DFT results

DFT-LDA predicts that H (hydrogen) [I4/mmm] (at 1 GPa) has an atomic volume of 6.7 A^3/atom.
hybrid DFT (HSE06) gives Al$_2$GaAs$_3$ [I$\bar{4}$m2] (-1% uniaxial strain along [001]) a theoretical energy gap of 2.02 eV.
DFT (r2SCAN) gives PdTaGe$_2$ [P4/nmm] (on the lattice of TaCuGe2) an average nearest-neighbor distance ⟨d$_{NN}$⟩ of 2.590 angstrom and a mean Pd-site bond distance (CN = 8) of 2.564 angstrom.
PBEsol+DMFT gives TiAs (titanium monoarsenide) [P6$_3$/mmc] (+4.5% uniaxial strain along [11-20], other dimensions held) a highest long-lived on-site d-electron moment in the paramagnetic (PM) phase of 0.131 μ_B, a largest equal-time local magnetic moment of any d shell of 1.618 μ_B and a mass enhancement m*/m of 1.219.